Simulation summary

Crystal, System, Method, Result
4H-SiC, sulfur–sulfur defect pair (S_C–S_C), HSE06, "association energy ((S_C–S_C) (q = +3) from S_C (q = +1) + S_C (q = +2), isolated defects minus complex) -0.89 eV; association energy ((S_C–S_C) (q = +2) from S_C (q = +1) + S_C (q = +1), isolated defects minus complex) -0.20 eV; association energy ((S_C–S_C) (q = +1) from S_C (q = 0) + S_C (q = +1), isolated defects minus complex) 0.05 eV; association energy ((S_C–S_C) (q = 0) from S_C (q = 0) + S_C (q = 0), isolated defects minus complex) 0.09 eV"
arsenopyrite (FeAsS), "phosphorus-on-sulfur substitution (P_S), under the most favorable growth conditions for the defect", r2SCAN with HSE06 band edges, ΔHf (EF = E_VBM + Eg/2) 0.35 eV